First-principles data

With r2SCAN+rVV10 on rescaled r2SCAN geometries, we obtain for interstitial F in Ta4N5 in I4/m (most stable site, F next to 6 N and 3 Ta, F taken from F2 gas) (remark: not checked against measurements) a solution energy (without zero-point energy) of -0.13 eV and a solution energy (with zero-point energy from r2SCAN) of -0.09 eV.
With r2SCAN molecular dynamics, we obtain for the recoil ejection of MoS from the surface of initially adsorbate-free Mo(110) slab with S added at an areal density of 1.2 nm⁻² (single trajectory, E_recoil = 10.77 eV, whole-group kick of MoS (shared ligands counted) outward along the normal, 10 Mo-Mo + 3 S-Mo anchoring bonds, Mo depth 1.66 Å below the highest atom, 0.84 nm² cell at 0 K, departing fragment = kicked atoms + attached ligands − anything broken off) a force pulling the departing fragment back (at 14.31 fs) of 5.07 eV/Å, a force pulling the departing fragment back (at 28.76 fs) of 5.04 eV/Å, a force pulling the departing fragment back (at 47.12 fs) of 3.68 eV/Å, a force pulling the departing fragment back (at 69.28 fs) of 3.39 eV/Å, a force pulling the departing fragment back (at 101.69 fs) of 4.30 eV/Å and a force pulling the departing fragment back (at 169.54 fs) of 1.81 eV/Å.
Calculations on a single Co adatom at a close-packed step of Ag(100) with transition-state theory on RPBE with r2SCAN+rVV10's prefactor (remark: the same calculation in r2SCAN+rVV10 missed its lab check on barriers) yield a rate per path of hopping on the terrace (25 °C) of 1000 s⁻¹, a rate per path of hopping on the terrace (100 °C) of 86000 s⁻¹, a rate per path of hopping on the terrace (250 °C) of 1.3e+07 s⁻¹ and a rate per path of hopping on the terrace (400 °C) of 2.1e+08 s⁻¹.
Calculations on the reaction Ru(Me-amd)2(CO)2* → Ru(Me-amd)(CO)2* + Me-amd* on Ru(10-15) precovered with 5.9 CO per nm² (1.69 nm² cell, Me-amd: N,N'-dimethylacetamidinate) with RPBE//rev-vdW-DF2 (remark: any barrier to entering the layer is left out) yield an energy of the transition state relative to the gas-phase reactant of 0.72 eV.
Calculations on gaseous SiEt2Cl (name: chlorodiethylsilicon) with G0W0@ωB97X-D3(BJ)//ωB97X-D3(BJ) (remark: not checked against measurements) yield a binding energy of occupied level 1 (counted from the highest, with levels of like energy grouped) of 8.0 eV, a binding energy of occupied level 2 (counted from the highest, with levels of like energy grouped) of 10.5 eV, a binding energy of occupied level 3 (counted from the highest, with levels of like energy grouped) of 11.8 eV, a binding energy of occupied level 4 (counted from the highest, with levels of like energy grouped) of 12.0 eV, a binding energy of occupied level 5 (counted from the highest, with levels of like energy grouped) of 12.2 eV and a binding energy of occupied level 6 (counted from the highest, with levels of like energy grouped) of 12.9 eV.
With r2SCAN meta-GGA, we obtain for an O atom (bonded to 1 In, 1 Ga and 2 Zn; 3.45 Å from the defect) at an O vacancy (charge +2; the missing O was bonded to 2 In and 1 Zn; nearest metals Zn at 2.3 Å, In at 2.3 Å, In at 2.8 Å, In at 3.1 Å and In at 3.2 Å) in amorphous In-Ga-Zn oxide (In:Ga:Zn = 2:1:3) (remark: not checked against measurements; a learned potential made the glass; without the cell's charged background, about 0.2 eV higher per unit of positive charge; with the core hole its sign may differ) an initial-state O 1s binding-energy shift (relative to its element's mean in the defect-free film) of 0.34 eV and an initial-state O 1s binding-energy shift (relative to the same atom without the defect) of -0.05 eV.
Calculations on an In atom (neighbours O at 2.07, 2.13, 2.16, 2.17 and 2.22 Å; nearest metal Ga at 2.97 Å; 5.39 Å from the defect) at an O vacancy with one H 3.9 Å away (charge 0; as H on metal; the missing O was bonded to 2 Ga and 1 Zn; the metals nearest to the vacant site are Zn at 1.4 Å, Ga at 1.9 Å, Ga at 2.3 Å, Zn at 3.1 Å and Zn at 3.7 Å) in amorphous phase of In-Ga-Zn-O with 1:3:2 cation stoichiometry with LAK on r2SCAN geometries (remark: not checked against measurements; a learned potential made the glass; the isotropic part lacks core polarization; this form is never the stable one in HSE06) yield an isotropic ¹¹⁵In hyperfine coupling of 34.4 MHz, a principal ¹¹⁵In hyperfine value (smallest in size) of 31.9 MHz, a principal ¹¹⁵In hyperfine value (middle in size) of 32.1 MHz and a principal ¹¹⁵In hyperfine value (largest in size) of 39.1 MHz.
Calculations on Zr on Hf's site next to a vacancy of O in HfO2 in Pca21 (charge -1, spin 1/2, on the O site with 4 Hf at a mean 2.18 Å, about C1 symmetry, nucleus: O with 3 Hf at 2.02 to 2.17 Å, 5.48 Å from the atom with the most spin) with PBEsol on HSE06 geometries (remark: the electron may be partly the host's own) yield an isotropic ¹⁷O hyperfine coupling a of -5.29 MHz, an axial ¹⁷O hyperfine coupling b (A∥ = a + 2b) of -0.81 MHz, a quadrupole coupling eQVzz/h of ¹⁷O of 1.52 MHz and a net spin on the atom (in its Voronoi cell) of 0.006 electrons.
Calculations on InGaZnO₄:I (R3m, 2.78% substitution on the O site, [I] = 1.4×10²¹ cm⁻³) (Ga and Zn each in their own layers, supercell of neutral dopants, dopant site with 1 Ga and 3 Zn nearest neighbors, lattice constants from undoped r2SCAN, SOC not included) with TASK on r2SCAN geometries (remark: not checked against measurements) yield a Fermi level above the conduction band edge (undoped host with as many electrons in jellium) of 1.262 eV.
With rev-vdW-DF2, we obtain for the reaction AlH3(N(CH3)3)* → AlH2(N(CH3)3)* + H* on Al/Co-terminated CoAl(110) precovered with 6.6 CO per nm² (surface cell area 0.91 nm²) (remark: the saddle has no imaginary mode on a rigid slab) a Al-H distance in the transition state (breaking bond) of 3.50 Å, a net Bader charge on the adsorbate in the transition state of 0.46 e and a zero-point correction to the forward barrier of -0.05 eV.
With r2SCAN+rVV10, we obtain for the reaction (O)2Al(OiPr)* + H2O → (O)2Al(OH)* + iPrOH (co-reactant's ligand exchange; following O-H* + AlMe2(OiPr) → O-AlMe(OiPr)* + CH4 and then O-H* + O-AlMe(OiPr)* → (O)2Al(OiPr)* + CH4; the grafted Al is bonded to two O, one OH and one Si of the surface) on OH-terminated amorphous SiO₂ (4.1 OH nm⁻²) (1.45 nm² supercell) (remark: one patch of a glass that a learned potential made) a length of the new Al-O bond in the product of 1.67 Å.
Calculations on the point defect Pd_La in rhombohedral LaAlO₃ with HSE06 hybrid DFT (remark: less sure for a partly filled d or f shell; r2SCAN misplaces the host's 4f levels; the host's gap may be too narrow) yield a transition level above valence band (+1/0) of 0.81 eV, a transition level below conduction band (+1/0) of 4.67 eV, a transition level above valence band (0/-1) of 1.79 eV, a transition level below conduction band (0/-1) of 3.69 eV, a transition level above valence band (-1/-2) of 2.38 eV and a transition level below conduction band (-1/-2) of 3.10 eV.